Compound	Space group	Case	Method	Remark	WF [eV]
Ag2 Cu1 In4 (001)	C2/m, monoclinic	10.8 Å film	HSE06	-	3.96
La8 Zn1 (110)	I4/mmm, tetragonal	22.6 Å film	r2SCAN	-	2.88
Al2 Ru1 (101)	I4/mmm, tetragonal	5.9 Å film	HSE06	doubtful: the k-mesh, or the interpolation on it, may be too coarse	4.31
ordered Mg0.2Zn0.8Zr (110)	P4/mmm, tetragonal	9.4 Å film	HSE06	-	3.86
Au2 Cu1 (10-10)	P-62m, hexagonal	19.5 Å film	PBEsol	-	5.01
Nb2Mo2CN3	P2/m	(110) surface, 12.7 Å film	PBEsol	-	3.74
Ca2 Zn3 (100)	Immm, orthorhombic	8.8 Å film	PBEsol	-	3.17
In1 Zn1 Zr4 (110)	C2/m, monoclinic	14.5 Å film	HSE06	-	3.73
Nb1 S5 V1	P2_1/m, monoclinic	two-dimensional (2D) nanosheet, 2 layers	rVV10	-	5.01
Ga2 Nb2 Ti1	-	(100)-oriented film, about 14 Å thick (on the ordered crystal's own axes)	r2SCAN-L	doubtful: the cells may be in different spin or electronic states, so their differences needn't come from the stated change	3.87
Co2Pt3Cu	P4/mmm	(101) surface, 10.4 Å film	PBEsol	-	4.86
Ir2 Nb1 Sb2 Y1 (100)	Pmn2_1, orthorhombic	8.9 Å film	PBEsol	-	4.02
Au1 In4 Ni2	-	(10-11)-oriented film, about 7 Å thick (on the ordered crystal's own axes), with Bi for the outermost In	HSE06	-	4.21
Ir1 O1 Y3 (100)	Cmcm, orthorhombic	3.7 Å film	r2SCAN	-	2.85
Cu4 Ga1 Pt1 (10-10)	P-3m1, trigonal	3.6 Å film	SG4	-	4.41
Ca3Mg4Sc	P4/mmm	(110) surface, 5.3 Å film	r2SCAN	-	3.09
Co1 Ni1 Zn1 Zr1 (110)	F-43m, cubic	8.5 Å film	PBEsol	-	4.08
Al1 Ba1 Ga3	-	(100)-oriented film, about 11 Å thick	HSE06	-	3.55
Pd8 Pt1 Zn2 (100)	C2/m, monoclinic	20.1 Å film	mBEEF	-	4.62
Ge2 La1 Pd1 Si1	-	(100)-oriented film, about 11 Å thick (on the ordered crystal's own axes), with Y for the outermost La	PBEsol	-	4.24
C2 F3 Sc4	P-3m1, trigonal	two-dimensional (2D) nanosheet, 2 layers	BEEF-vdW	-	4.38
P2 Y1 Zr1 (11-20)	R-3m, rhombohedral	13.3 Å film	SOGGA	-	3.60
Ag1 In4 (100)	I4/m, tetragonal	10.3 Å film	LDA	-	4.27
zirconium monochloride (ZrCl)	P-3m1, trigonal	two-dimensional (2D) nanosheet, 3 layers	LDA	-	4.71